Calculated properties

HSE06 on r2SCAN geometries gives hexagonal SiC (4H, P6₃mc) with 1.3×10²¹ As atoms/cm³ occupying 2.78% of the C positions (periodically repeated neutral dopants, h site coordinated by 4 Si, r2SCAN lattice constants of the pristine host, site symmetry 3m, no SOC) (remark: this method missed its lab check; another form is close in energy, and other methods may prefer it) a theoretical change in the band gap on doping (between the host-like band edges) of -0.284 eV. optB88-vdW//rev-vdW-DF2 gives H2 adsorbed on Ru(0001) precovered with 2.9 tmm per nm² (1.02 nm² cell, tmm: trimethylenemethane) (remark: the same calculation in rev-vdW-DF2 missed its lab check on clean surfaces; an adsorbed state may be short-lived) an adsorption energy (negative if bound) of -0.20 eV. DD-RSH-CAM predicts that As on Si's site in 4H-SiC in P63mc (on the 2a site with 4 C neighbours at a mean 1.88 Å) (remark: this method missed its lab check) has a highest stable charge of 1 e and a lowest stable charge of 0.00 e. HSE06 on r2SCAN+rVV10 geometries gives zinc-doped Hf$_{0.5}$Zr$_{0.5}$O$_2$ in the polar Pca2_1 phase, Zn on 3.12% of cation sites with compensating V_O on 1.56% of O sites (zero external stress, single Zr$_{16}$Hf$_{15}$ZnO$_{63}$ SQS cell, concerted ferroelectric switching by O migration across the cation layers via Pbcm) a theoretical band gap (at the transition state) of 4.90 eV. transition-state theory on optB88-vdW//r2SCAN+rVV10 gives MoO2Cl2 adsorbed on a full inhibitor layer of methoxytrimethylsilane (bound by SiMe3(OMe) → SiC4H11O* + ½ H2; 2.6 per nm²) on clean Mo(110) (lateral cell area 1.54 nm², under 10 Pa of gas) (remark: not checked against measurements; with estimated vibrations) a log10 of the equilibrium fractional coverage by the intact molecule, ignoring reactions (400 °C) of 0.0. HSE06-D3(BJ)//r2SCAN+rVV10 gives the reaction ZrCl2* + F* + SiCl4(g) → ZrCl3* + SiFCl3(g) at a top Zr atom (originally bonded to 6 F) on ($\bar{1}$11) surface of β-ZrF$_4$ (1.80 nm^2 surface supercell) (remark: not checked against measurements; a state may be metastable) a reaction energy of the ligand's uptake of -0.08 eV. rev-vdW-DF2 gives the reaction HI* → H* + I* on Al-terminated θ-CuAl2(001) precovered with 13.7 O per nm² (1.46 nm² cell) (remark: this method missed its lab check on clean surfaces' barriers; the surface itself rearranges; the layer rearranges into a lower form than its reference; an adsorbed state may be short-lived; the layer has a lower arrangement that the search missed; the barrier may be far too high, as the path may not begin at the reactant's lowest pose; the saddle has no imaginary mode on a rigid slab; counts from the reactant's rearranged layer; the top may be too high, as its layer is in a higher form than the reactant's; may include a further rebuilding of the surface; the saddle is mainly another motion than the bond's breaking) an activation barrier from the adsorbed reactant of 0.96 eV. RPBE predicts that the Σ3 (11 11 -1)/(115)[1-10] asymmetric tilt grain boundary in fcc Ir (remark: the same calculation in r2SCAN missed its lab check) has a grain boundary energy of 1.070 J/m². HSE gives a nearest-neighbor $\mathrm{Vac_{N}}$–$\mathrm{Vac_{Ga}}$ pair in wurtzite gallium mononitride (total magnetic moment 1 μB for q = +1 and 0 μB for q = 0) (remark: the carrier changes its orbital on the way; from an extrapolated curve; such barriers missed their lab check, and real ones can be far lower) a classical capture barrier from the configuration-coordinate curves (hole capture at charge 0) of 0.22 eV. transition-state theory on HSE06-D3(BJ)//r2SCAN+rVV10 gives the reaction SiH2Cl2(g) → SiHCl2* + H* (dissociative adsorption) at the two atoms of one dimer (bare Si and bare Si) on clean Si(001)-2×1 with −3.0% in-plane biaxial strain (periodic surface cell, 2.22 nm²) (remark: r2SCAN+rVV10 missed its lab check on barriers) a log10 of the rate constant of crossing the barrier in s⁻¹ (from the adsorbed state, 800 °C) of 10.4 and a log10 of the rate constant of crossing the barrier in s⁻¹ (from the adsorbed state, 1000 °C) of 10.6. DD-PBE0 on HSE06 geometries predicts that Ti on Ga's site next to a vacancy of Ga in beta-Ga2O3 in C2/m (charge 0, spin 1, on the Ga site with 4 O at a mean 1.84 Å and the Ga site with 4 O at a mean 1.84 Å, about C2h symmetry, nucleus: Ga with 6 O at 1.92 to 2.08 Å, 1.98 Å from the atom with the most spin, mean of 4 alike) (remark: the isotropic part lacks core polarization) has an isotropic ⁶⁹Ga hyperfine coupling a of -42.3 MHz and an axial ⁶⁹Ga hyperfine coupling b (A∥ = a + 2b) of -0.26 MHz. LAK on r2SCAN geometries gives a Zn atom (bonded to 5 O; 3.29 Å from the defect) at an O vacancy holding two H (charge 0; as two H on metals; the missing O was bonded to 1 In, 2 Ga and 1 Zn; nearest metals Ga at 1.8 Å, Ga at 2.1 Å, In at 2.1 Å, Zn at 2.6 Å and Zn at 3.6 Å) in amorphous In-Ga-Zn-O (In:Ga:Zn = 1:2:1) (remark: such values missed their lab check; a learned potential made the glass) a quadrupole coupling C_Q of ⁶⁷Zn of -18.0 MHz. B2GP-PLYP-D3(BJ)//ωB97X-D3(BJ) gives gaseous GeCp(OH) (name: (cyclopentadienyl)(hydroxo)germanium) (remark: not checked against measurements) a vertical ionization energy of 8.81 eV, an adiabatic ionization energy (the cation is rearranged) of 8.24 eV, an adiabatic electron affinity (the anion is rearranged) of 0.29 eV and an anion vertical detachment energy (the anion is rearranged) of 0.84 eV. r2SCAN+rVV10//rev-vdW-DF2 predicts that V4Zn5 in I4/mmm (remark: not checked against measurements) has a harmonic enthalpy of formation at 298 K of -0.086 eV/atom. HSE06-D3(BJ)//r2SCAN+rVV10 with a ωB97M-V cluster correction gives the etch step (*O)2SiF2 + HF(g) + HF(g) → (*O)SiF3 + *OH + HF(g) (HF breaking the Si-O back bond, with a second HF as the proton's relay; once the site has reacted with 1 HF) on fluorine-covered α-cristobalite SiO$_2$(101) at 4.9 F atoms/nm² (supercell cross-section 1.63 nm²) (remark: not checked against measurements; a better way to the gas may need less) a desorption energy of the gaseous product of 0.23 eV. B2GP-PLYP-D3(BJ)//ωB97X-D3(BJ) gives electron-impact ion-pair formation from gas-phase As$_2$H$_4$ giving AsH$_2$AsH⁺ and H⁻ (parent molecule: diarsane) (remark: not checked against measurements) a thermochemical threshold energy at 0 K of 10.53 eV. CCSD(T)//ωB97X-D3(BJ) gives the gas-phase dissociative electron attachment e⁻ + TaCl2 → TaCl + Cl⁻ (remark: not checked against measurements; includes a large, rough spin-orbit shift; a ground state's spin is unsure) a thermochemical threshold energy at 0 K of 1.48 eV. rev-vdW-DF2//r2SCAN+rVV10 gives the initially clean α-MoO$_3$(010) surface after adsorption of 0.8 HF molecules per nm² (1.29 nm^2 surface supercell) (remark: the slab may be too thin) a shift of the vacuum level from the unmodified surface (against the potential deep in the slab) of -0.02 eV. PW6B95-D3(BJ)//ωB97X-D3(BJ) predicts that the gas-phase oxidative addition of SiH$_2$Cl$_2$ to Pt(CH$_3$)$_2$ to form PtH(SiHCl$_2$)(CH$_3$)$_2$ (remark: the same calculation in ωB97M-V missed its lab check on transition metals' reaction enthalpies; a species has a lower, rearranged form; the bond is only partly broken in the product) has a reaction enthalpy at 298 K of -101.4 kJ/mol. one-shot HSE06 on r2SCAN+rVV10 orbitals and geometries gives a vacuum-separated HfO$_2$ (112) slab containing 6 cation planes and constructed from the tetragonal structure (space group P42/nmc) (clean slab with symmetry constraints, indexed to a 3.6 × 3.6 × 5.2 Å bulk cell) (remark: this method missed its lab check; keeps its phase only while its symmetry is held; the k-mesh can miss a band edge) an ionisation energy (from the bulk band edge, mean of both faces) of 7.06 eV. r²SCAN gives an In atom (bonded to 6 O; 3.62 Å from the defect) at interstitial H (charge -1; as H on metal; nearest metals Zn at 1.7 Å, In at 1.8 Å, Zn at 2.6 Å, Zn at 3.1 Å and Ga at 3.2 Å) in amorphous In-Ga-Zn oxide (In:Ga:Zn = 5:1:3) (remark: such values missed their lab check, which had only other elements; a learned potential made the glass; usually not the lowest form at this charge) a quadrupole coupling C_Q of ¹¹⁵In of 157 MHz and a field-gradient asymmetry η of 0.74. ωB97M-V//ωB97X-D3(BJ) predicts that gaseous OsI (name: osmium monoiodide) (remark: not a one-electron transition, so may not be a spectrum's first strong band) has a Os 5d share of the orbital emptied by vertical ionization of 79 %, a I 5p share of the orbital emptied by vertical ionization of 20 % and a root-mean-square radius of the orbital emptied by vertical ionization of 1.6 Å. r2SCAN-D4//ωB97X-D3(BJ) predicts that gaseous WF2(NH2)⁺ (triplet, cation of: amidodifluorotungsten) (remark: the singlet is spin-contaminated, so the true gap may differ much; a ground state's spin is unsure) has an electronic energy of the singlet relative to the triplet of 0.03 eV. B2GP-PLYP-D3(BJ)//ωB97X-D3(BJ) gives electron-impact ion-pair formation from gas-phase InCl$_2$(NSi$_2$H$_6$) giving InCl(NSi$_2$H$_6$)⁺ and Cl⁻ (remark: not checked against measurements) a thermochemical threshold energy at 0 K of 7.60 eV. r2SCAN+rVV10 predicts that the reaction O-H* + MoO2Br2 → O-MoO2Br* + HBr on β-Si$_3$N$_4$(0001) with 6.0 × 10¹⁴ cm⁻² OH and 6.0 × 10¹⁴ cm⁻² NH (simulation cell cross-section 1.50 nm²) (remark: the slab has a lower form) has a H-Br distance at the transition state (a bond that the reaction forms) of 1.62 Å, a Mo-O distance at the transition state (a bond that the reaction forms) of 1.95 Å, a O-H distance at the transition state (a bond that the reaction breaks) of 1.32 Å, a Mo-Br distance at the transition state (a bond that the reaction breaks) of 3.21 Å, a lower bound on the transition state's imaginary frequency of 541 cm-1 and a zero-point correction to the transition-state energy (relative to the separated reactants) of -0.16 eV. scalar-relativistic r2SCAN gives an isolated pair of neutral W atoms (lowest electronic state found, spin-unrestricted) a net number of unpaired spins (0.45 Å apart) of 0.00, a net number of unpaired spins (0.5 Å apart) of 2, a net number of unpaired spins (0.6 Å apart) of 2, a net number of unpaired spins (0.7 Å apart) of 2, a net number of unpaired spins (1.6 Å apart) of 0.00 and a net number of unpaired spins (1.8 Å apart) of 0.00. PBEsol + non-self-consistent spin-orbit coupling on rescaled r2SCAN geometries gives a free-standing (10$\bar{1}$0) slab, 1.12 nm thick, of molybdenum monophosphide (MoP) in P$\bar{6}$m2, No. 187 (8 atomic planes, asymmetric terminations, P-terminated upper surface with an ordered array of 9.7 Cl adatoms per nm², 300 K, current parallel to [0001]) (remark: not checked against measurements; the adsorbed atoms are so close that they probably repel and overlap) a ballistic conductance per width of 7.26 G₀/nm, a ballistic conductance per cross-sectional area of 0.505 ×10¹⁵ S/m², a ratio to the bulk's ballistic conductance per area of 0.667, a ratio to the bulk's conductivity (at the same constant relaxation time) of 0.386 and a ratio to the clean film's ballistic conductance (along the same crystal direction) of 0.847. ωB97M-V/C-PCM//B3LYP-D4 gives the aqueous cleavage of the Si-N bond of Si(OH)3-NHSiH3 (a cluster model of silicon nitride) by H2O2 (keeping its O-O bond) (1 M etchant, 3 more waters treated explicitly, associative channel) (remark: this method missed its lab check; the change with temperature is unreliable; ωB97M-V's Si-N barriers are far below those from measured etch rates) a log10 of the Eyring rate per bond in s⁻¹ (80 °C, 1 mol/L of etchant) of -2.9. binary-encounter-Bethe (BEB) theory on Hartree-Fock orbitals with an ωB97M-V threshold predicts that gaseous AlMe(OMe) (name: methoxo(methyl)aluminium) (remark: not checked against measurements) has a total electron-impact ionization cross section at 8 eV of 0.181 Å², a total electron-impact ionization cross section at 10 eV of 0.606 Å², a total electron-impact ionization cross section at 12 eV of 0.993 Å², a total electron-impact ionization cross section at 15 eV of 2.05 Å², a total electron-impact ionization cross section at 20 eV of 4.32 Å² and a total electron-impact ionization cross section at 30 eV of 7.54 Å². harmonic transition-state theory on optB88-vdW//rev-vdW-DF2 gives the reaction H2* + I* → HI* + H* on Si-terminated hexagonal MoSi2(10-11) (remark: the same calculation in rev-vdW-DF2 missed its lab check on barriers; the surface itself rearranges; DFT didn't follow the whole path) a log10 of the forward rate constant in s⁻¹ (200 °C, per site at unit coverages) of -2.6, a log10 of the forward rate constant in s⁻¹ (300 °C, per site at unit coverages) of -0.4 and a log10 of the forward rate constant in s⁻¹ (400 °C, per site at unit coverages) of 1.1. HSE predicts that a Si dangling bond bonded to two Si atoms and one Ge atom near the interface of a HfO$_2$/SiO$_2$ gate stack on strained Si$_{0.75}$Ge$_{0.25}$(001), Si$_{0.75}$Ge$_{0.25}$ at the in-plane lattice constant of Si (0.4 Å into the Si0.75Ge0.25 from interface 1, the upper (001) face of Si0.75Ge0.25 against SiO2, total charge +1, reaction: Si-H + H in a bond of the channel → bare Si + H2) (remark: one path at one site in one model; this method missed its lab check) has a reverse barrier of 0.57 eV. one-shot HSE06 on r2SCAN+rVV10 orbitals and geometries predicts that a vacuum-separated Hf$_{0.5}$Zr$_{0.5}$O$_2$ (110) slab containing 8 cation planes and constructed from the non-centrosymmetric orthorhombic structure (space group Pca2_1) (c is the polar axis, cation planes alternate between Hf and Zr, in-plane strain -1.5% (biaxial), nothing adsorbed) (remark: not checked against measurements) has a surface energy (mean of both faces, relative to the equally strained crystal) of 1.67 J/m², an energy relative to the bulk monoclinic (P21/c) phase without strain of 554.0 meV per cation and an energy of the equally strained crystal that it was cut from relative to the bulk monoclinic (P21/c) phase without strain of 88.8 meV per cation.